tetragonal Cu3SrO4 in P4/mmm, No. 123, neutral copper vacancy defect (site 1 of 2), 32-atom cell, from the pure elements / GGA-PBEsol (remark: doubtful) / E_form 1.27 eV
cubic CoCr4InSe8 in F-43m, No. 216, neutral antisite cobalt on the selenium sublattice (next to 1 Co and 3 Cr), 28-atom cell, from the pure elements / GGA-PBEsol (remark: doubtful) / E_form 3.94 eV
tetragonal Al8CoSc2 in P4/mmm, No. 123, neutral carbon in an interstitial position, 33-atom cell, from the pure elements / HSE (remark: doubtful: it includes the strain energy of another functional's geometry) / E_form 0.88 eV
monoclinic In2ScYN4 in C2/m, No. 12, neutral antisite scandium on the indium sublattice (site 2 of 2), 32-atom cell, from the pure elements / LDA (remark: doubtful: it includes the strain energy of another functional's geometry) / E_form -4.30 eV
trigonal Fe3LaBa2O9 in P-3m1, No. 164, neutral oxygen vacancy defect (site 2 of 2), 45-atom cell, from the pure elements / HSE (remark: doubtful: it includes the strain energy of another functional's geometry) / E_form 0.22 eV
W3Cr2N5 in P-6m2, neutral Cr vacancy, 40-atom cell, from the pure elements / rMS-RPBEl (remark: doubtful: it includes the strain energy of another functional's geometry) / E_form -1.35 eV
orthorhombic PdGeS in Pca2_1, No. 29, neutral germanium vacancy defect, 24-atom cell, from the pure elements / AM05 (remark: doubtful: it includes the strain energy of another functional's geometry) / E_form 3.02 eV
monoclinic IrRh3Ge4 in Pm, No. 6, neutral germanium vacancy defect (site 3 of 4), 32-atom cell, from the pure elements / PET-OMAD-S (machine-learned potential) / E_form 3.09 eV
orthorhombic NiCo3Fe4 in Pmmm, No. 47, neutral antisite cobalt on the nickel sublattice, 32-atom cell, from the pure elements / N12 (remark: doubtful: it includes the strain energy of another functional's geometry) / E_form -0.28 eV
tetragonal GaPt2SrGe in P4/nmm, No. 129, neutral strontium vacancy defect, 30-atom cell, from the pure elements / HSE (remark: doubtful: it includes the strain energy of another functional's geometry) / E_form 3.48 eV
tetragonal Pd9TaY2 in P4/mmm, No. 123, neutral yttrium vacancy defect, 24-atom cell, from the pure elements / GGA-PBEsol / E_form 5.48 eV
trigonal SnCaSr in P31m, No. 157, neutral strontium self-interstitial, 27-atom cell, from the pure elements / GGA-PBEsol (remark: doubtful) / E_form 2.58 eV
La2PtSe in P63/mmc, neutral Pt-on-Se antisite, 32-atom cell, from the pure elements / GGA-PBEsol / E_form 2.26 eV
tetragonal Cu3AgSr2P4 in P-4m2, No. 115, neutral antisite silver on the phosphorus sublattice (site 1 of 3), 30-atom cell, from the pure elements / LDA (remark: doubtful: it includes the strain energy of another functional's geometry) / E_form 0.42 eV
BaPt2Ga2 in I4/mmm, neutral Ba interstitial, 25-atom cell, from the pure elements / rev-vdW-DF2 (remark: doubtful: it includes the strain energy of another functional's geometry) / E_form 2.96 eV
Sr4YSe5 in I4/m, neutral Sr vacancy, 30-atom cell, from the pure elements / GGA-PBEsol / E_form 2.19 eV
hexagonal Ti4N2PSb in P-6m2, No. 187, neutral antisite titanium on the antimony sublattice, 32-atom cell, from the pure elements / r²SCAN / E_form 0.43 eV
orthorhombic Ga3PAs2 in C222, No. 21, neutral phosphorus vacancy defect, 24-atom cell, from the pure elements / GGA-PBEsol / E_form 3.18 eV
tetragonal Ga3RhCa in I4mm, No. 107, neutral antisite gallium on the rhodium sublattice, 25-atom cell, from the pure elements / GGA-PBEsol / E_form 0.61 eV
rhombohedral In2MgGeO6 in R3, No. 146, neutral indium vacancy defect (site 2 of 2), 40-atom cell, from the pure elements / r²SCAN+D3(BJ)-ATM / E_form 9.48 eV
monoclinic Al8Pd4Sr in C2/m, No. 12, neutral aluminum vacancy defect (10-fold site), 26-atom cell, from the pure elements / r²SCAN / E_form 1.87 eV
triclinic ordered Sn0.25Ge0.5625Si0.1875 in P1, No. 1, neutral silicon self-interstitial, 32-atom cell, from the pure elements / MACE-MPA-0 (machine-learned potential) (remark: doubtful: a label or description may not fit the structure that was computed) / E_form 1.73 eV
tetragonal Pd9MnCa2 in P4/mmm, No. 123, neutral antisite palladium on the calcium sublattice, 24-atom cell, from the pure elements / r²SCAN / E_form 1.95 eV
monoclinic Zr2PbBaO6 in Cm, No. 8, neutral oxygen vacancy defect (site 3 of 4), 30-atom cell, from the pure elements / MACE-MPA-0 (machine-learned potential) / E_form 5.00 eV
tetragonal AlV2 in I4/mmm, No. 139, neutral antisite vanadium on the aluminum sublattice, 27-atom cell, Al-rich / vdW-DF-cx (remark: doubtful: it includes the strain energy of another functional's geometry) / E_form 0.92 eV
rhombohedral Zn5CdS5Se in R3, No. 146, neutral antisite selenium on the zinc sublattice (site 2 of 3), 24-atom cell, from the pure elements / r²SCAN / E_form 3.85 eV
tetragonal Ga4Pd3Ba in P4/mmm, No. 123, neutral barium self-interstitial, 32-atom cell, from the pure elements / SOGGA (remark: doubtful: it includes the strain energy of another functional's geometry) / E_form 1.98 eV
monoclinic ordered In0.125Ga0.375Al0.5As in Pm, No. 6, neutral antisite arsenic on the gallium sublattice (site 2 of 3), 32-atom cell, from the pure elements / GGA-PBEsol / E_form 1.80 eV
Ba2Sr2Cu in P4/mmm, neutral Sr interstitial, 30-atom cell, from the pure elements / r²SCAN (remark: doubtful: the cell, or its vacuum, may be too small for this result) / E_form 0.83 eV
rhombohedral MoLa3O6 in R-3, No. 148, neutral oxygen vacancy defect (next to 1 Mo), 40-atom cell, from the pure elements / GGA-PBEsol (remark: not the ground state) / E_form 5.93 eV
trigonal BiPtBaO6 in P312, No. 149, neutral copper in an interstitial position, 27-atom cell, from the pure elements / r²SCAN+D3(BJ)-ATM / E_form -2.37 eV
monoclinic barium indate in C2/c, No. 15, neutral indium vacancy defect, 36-atom cell, from the pure elements / GGA-PBEsol / E_form 6.79 eV